compound & case & functional & remark & result \\
\hline
gaseous NbCl4(OiPr) & name: tetrachloro(isopropoxo)niobium & r2SCAN-D4//ωB97X-D3(BJ) & not checked against measurements & IP_vert 9.98 eV; electron affinity at the fixed neutral geometry 1.49 eV; adiabatic electron affinity EA_ad 2.48 eV; anion vertical electron detachment energy (VEDE) 2.65 eV \\
interstitial H in amorphous In-Zn oxide (In:Zn = 1:2) & 156-atom sample no. 7, Fermi level at the conduction band minimum, against ½H2 & HSE06 & a learned potential made the glass; the activation energy is too high, to judge by measurements; corrected for the glass's own relaxation & sum of the lowest formation energy and the long-range migration barrier, charge +1 -0.24 eV \\
α-AlF3(01-12) at its sixfold site & reaction Al(CO)* + CO(g) → Al(CO)2* at a top Al atom (originally bonded to 6 F), 1.92 nm² cell & ωB97M-V//r2SCAN+rVV10 & not checked against measurements; a state may be metastable & reaction energy of ligand uptake 2.00 eV \\
free-standing (110) slab of nonpolar orthorhombic (Pbcn) Hf$_{0.5}$Zr$_{0.5}$O$_{2}$ with 4 cation layers & indices in the a, b, c = 5.0, 5.7, 5.2 Å setting, Hf/Zr alternating plane by plane, after adsorption of 3 H$_{2}$O per side per 39 Å² cell & r2SCAN+rVV10 & not checked against measurements; it may have no barrier to the lower form; some molecules are loosely bound and turn easily; sensitive to the arrangement of H; only metastable & effective coordination number in cation layer 1, counted from the surface with the higher vacuum level 5.8; effective coordination number in cation layer 2, counted from the surface with the higher vacuum level 5.8; effective coordination number in cation layer 3, counted from the surface with the higher vacuum level 5.8; effective coordination number in cation layer 4, counted from the surface with the higher vacuum level 6.0 \\